| crystal | space group | system | functional | remark | result |
|---|---|---|---|---|---|
| cubic Si (elemental silicon) | Fd-3m, no. 227 | 1/2[1-10](111) slip, shuffle-set slip, εzz = +3% (z along the slip-plane normal), with the work term for the corresponding constant stress | r2SCAN meta-GGA | - | modulus of the Burgers vector for this slip 3.850 angstrom |
| the gas-phase silylation MoI4 + SiH4 → Mo(SiH3)I3 + HI | - | - | r²SCAN-D4//ωB97X-D3(BJ) | not checked against measurements | enthalpy barrier at 298 K with respect to the free reactants on the triplet potential energy surface 133.1 kJ mol⁻¹ |
| low-density a-InGaZnO4 model with ρ = 5.53 g·cm⁻³ | - | Zn atom (bonded to 5 O; 2.62 Å from the defect) at interstitial H (charge -1; as H on metal; nearest metals Zn at 1.6 Å, Zn at 2.0 Å, Zn at 2.6 Å, Ga at 3.1 Å and Ga at 3.2 Å) | r2SCAN meta-GGA | such values missed their lab check; a learned potential made the glass; usually not the lowest form at this charge | C_Q(⁶⁷Zn) -25.4 MHz; quadrupole asymmetry parameter η 0.51 |
| *MoF2 + *H → *MoF + *HF on MoSi2(10-11) (hexagonal, Si-terminated) | - | - | rev-vdW-DF2 | this method puts whole depositions too far uphill | reaction energy for separately adsorbed reactants and products 0.91 eV |
| gas-phase reaction CoCp(CO) + C6H5OH → CoH(OC6H5)Cp(CO) | - | second reactant: a molecular model of a phenolic hydroxyl; surface modeled: an oxidised carbon mask, or a resist | PBE0-D3(BJ)//ωB97X-D3(BJ) | not checked against measurements | activation enthalpy ΔH‡ at 298 K for the singlet pathway from isolated reactants 95.5 kJ mol⁻¹ |
| amorphous SiO2 with 4.1×10¹⁴ OH/cm² | - | (cyclopentadienyl)indium adsorbed on a full inhibitor layer of (dimethylamino)trimethylsilane (bound by SiMe3(NMe2) + H* → SiC3H9* + C2H7N; 2.8 per nm²), 1.45 nm² surface unit cell, gas-phase pressure of 10 Pa | transition-state theory on r²SCAN+rVV10 | not checked against measurements; one patch of a glass that a learned potential made; the slab has a lower form; with estimated vibrations | log10(equilibrium coverage) of the molecularly adsorbed species at 250 °C, as a fraction of sites and with reactions neglected -8.8 |
| Co at the coincidence interface of Cu(001) with TiN(001) | - | one solute atom per 0.83 nm², matched at 13:9 surface cells, rotated by 33.7°, TiN strained by 1.5% and 1.5% | r2SCAN meta-GGA | not checked against measurements; an idealized interface, with no sites tried inside the TiN | ΔE_seg (free surface) for a solute moving from a bulk Cu substitutional site onto the Cu fracture surface, negative if bound 0.07 eV |
| reaction Ru(EtCp)(dmpd)(g) + 4 CH3CH(CH3)OH(g) → Ru(s) + 4 CH3C(CH3)O(g) + 7 C2H4(g) | - | dmpd: 2,4-dimethylpentadienyl | CCSD(T) with measured sublimation enthalpies | - | change in enthalpy on reaction, ΔH, at 298 K 4.92 eV |
| bixbyite diindium trioxide | - | C-C pair (CO–CO), charge +4, C1 symmetry, local vibrational mode: the highest of 6 found about its light atoms, shared by the defect's C and C | PBEsol at r²SCAN's lattice | its lab check passed, but had no case like this; further local modes may be missing | harmonic frequency 1391 cm-1 |
| ZrO2 | Pca21 | Sn on Zr's site | r²SCAN with HSE06 band edges | - | ZPL position for hole capture by a center of charge -2 4.12 eV; relaxation energy E_rel (hole capture, initial charge -2) 1.06 eV; average phonon energy for hole capture in charge state -2 61 meV; lower-bound estimate of the Huang–Rhys parameter S for hole trapping in charge state -2 17.3; classical hole capture barrier from the configuration coordinate diagram (initial charge -2) 2.22 eV; 300 K emission peak width (FWHM) for capture of a VBM hole by the -2 charge state 0.66 eV |
| the gas-phase abstraction Zn(C2H5)2 + H → Zn(CH3CH)(C2H5) + H2 | - | - | transition-state theory with Eckart tunneling on CCSD(T)//ωB97X-D3(BJ) | this method's rates of abstraction were about tenfold off measurements; its basis overbinds saddles with such heavy atoms, so the barrier is probably too low | base-10 logarithm of the limiting high-pressure rate constant k∞ in cm³ molecule⁻¹ s⁻¹ at 100 °C -13.5; base-10 logarithm of the limiting high-pressure rate constant k∞ in cm³ molecule⁻¹ s⁻¹ at 200 °C -12.9; base-10 logarithm of the limiting high-pressure rate constant k∞ in cm³ molecule⁻¹ s⁻¹ at 300 °C -12.5; base-10 logarithm of the limiting high-pressure rate constant k∞ in cm³ molecule⁻¹ s⁻¹ at 400 °C -12.1 |
| Si44N62H26 model of a-SiN:H with 20% hydrogen content | - | reaction Si-H + H2S → Si-SH + H2 of one molecule with one Si-H bond, one site selected as typical, initial bond length 1.48 Å, attacked Si linked to 2 H and 2 N, leaving-group H to 1 Si | rev-vdW-DF2 on r²SCAN+rVV10 geometries | not checked against measurements; the glass is a bond-switching model; other bonds change too | pre-reactive complex energy relative to the separated reactants (free molecule and empty glass) 0.94 eV |
| amorphous In-Ga-Zn oxide (In:Ga:Zn = 1:3:2) | - | In atom (neighbours O at 2.04, 2.17, 2.25 and 2.40 Å; nearest metal Zn at 3.09 Å; 1.6 Å from the defect) with the most spin in its sphere at an O vacancy (charge +1; the missing O was bonded to 2 In and 1 Ga; nearest metals In at 1.6 Å, In at 2.3 Å, Ga at 2.8 Å, Zn at 3.3 Å and Ga at 3.4 Å) | HSE06 on r²SCAN geometries | a learned potential made the glass; this form is never the stable one in HSE06 | s-orbital spin population in the atom's PAW sphere 0.161 electrons; p-projected spin density integrated over the atomic PAW sphere 0.091 electrons; atomic d spin population ρd within the PAW radius 0.004 electrons |
| polar orthorhombic (Pca21) Hf0.5Zr0.5O2 with Al on 6.25% of the cation sites and compensating vacancies on 1.56% of the O sites | - | (111) film at +1% biaxial strain, one quasi-random Hf15Zr15Al2O63 cell | r²SCAN+rVV10 | - | theoretical density 7.904 g/cm³; effective frequency of the polar phonons 283 cm-1 |
| gas-phase H2O⁺ formation via e⁻ + AlH2(OH2) → AlH2 + H2O⁺ + 2e⁻ | - | - | CCSD(T)//ωB97X-D3(BJ) | not checked against measurements | 0 K thermochemical threshold energy 13.16 eV |
| gas-phase reaction e + AsH2(NCO) → AsH(NCO) + H⁺ + 2e | - | - | ωB97M-V//ωB97X-D3(BJ) | not checked against measurements | 0 K thermochemical threshold energy 16.36 eV |
| model native oxide of Cu: Cu2O(100), bridging OH coverage 5.6 per nm² | - | reaction EtOH → OEt* + H* (by O-H scission; EtOH = ethanol), 1.43 nm² surface unit cell, gas-phase pressure of 10 Pa | transition-state theory on rev-vdW-DF2//r²SCAN+rVV10 | this method missed its lab check on sticking probabilities; with estimated vibrations | log10 of the rate constant from the adsorbed state in s⁻¹ at 250 °C 5.6 |
| wurtzite GaN co-doped with Zn (12.5% of cation sites) and Zr (12.5% of cation sites) | - | fully relaxed, single Ga36Zn6Zr6N48 SQS | r²SCAN+rVV10 | - | theoretical density 6.005 g/cm³; effective frequency of polar phonons polarised perpendicular to c 525 cm-1; effective frequency of polar phonons polarized along c 431 cm-1 |
| gas-phase ion-pair formation e⁻ + V(O)Me → VMe⁺ + O⁻ + e⁻ | - | - | CCSD(T)//ωB97X-D3(BJ) | not checked against measurements; some of this molecule's thresholds have a large triples correction; a structure keeps a stray imaginary mode | 0 K thermochemical threshold energy 12.07 eV |
| amorphous mixed oxide of indium, gallium and zinc in the atomic proportions 1:4:1 | - | Ga atom (bonded to 4 O; 2.90 Å from the defect) at an O vacancy (charge +2; the missing O was bonded to 1 In and 2 Ga; nearest metals Ga at 2.4 Å, In at 2.5 Å, Ga at 2.9 Å, Ga at 2.9 Å and Ga at 3.3 Å) | r2SCAN meta-GGA | not checked against measurements; a learned potential made the glass; without the cell's charged background, about 0.2 eV higher per unit of positive charge; with the core hole its sign may differ | ΔEB(Ga 1s, initial state) with respect to the pristine-film Ga average 0.15 eV; Ga 1s BE shift (initial state only, same atom, defective minus pristine) 0.16 eV |
| amorphous ternary oxide containing indium and gallium in a mole ratio of 2 to 1 | - | In atom (bonded to 5 O at 2.07 to 2.43 Å), quenched structure 1, no defects | HSE06 on r²SCAN geometries | such values missed their lab check, which had only other elements; a learned potential made the glass | ¹¹⁵In quadrupolar coupling constant C_Q -221 MHz |
| the reaction PtO* → Pt* + O* on Pt(111) | - | - | harmonic transition-state theory on optB88-vdW//rev-vdW-DF2 | the same calculation in rev-vdW-DF2 missed its lab check on barriers; the barrier may be far too high, as the path may not begin at the reactant's lowest pose | decadic logarithm of the forward rate coefficient in s⁻¹ at 200 °C 3.5; decadic logarithm of the forward rate coefficient in s⁻¹ at 300 °C 5.0; decadic logarithm of the forward rate coefficient in s⁻¹ at 400 °C 6.1; log10 kb (s⁻¹ per site, unit coverages) at 300 °C 6.2 |
| the gas-phase reaction W(OtBu)5 → W(OtBu)4 + OtBu | - | - | a collision-limit estimate on ωB97M-V//PBE0-D3(BJ) | not checked against measurements | upper limit of log10 k∞ (k∞ in s⁻¹) at 200 °C -10.2; upper limit of log10 k∞ (k∞ in s⁻¹) at 300 °C -4.7; upper limit of log10 k∞ (k∞ in s⁻¹) at 400 °C -0.9 |
| bare CoSi2(111), ending in a Si-Co-Si trilayer | - | Pt atom (bonded to 8 C) of intact adsorbed Pt(MeCp)Me3, coverage 0.91 per nm² | r²SCAN on r²SCAN+rVV10 geometries | - | initial-state Bader charge of Pt (no core hole) 0.48 e |